Calculated properties

Calculations on hexagonal TmPt₂Sn in #194 with DFT (r2SCAN) yield an interband imaginary permittivity ε″ at 3 eV of 9.7 and an interband imaginary permittivity ε″ at 5 eV of 8.6.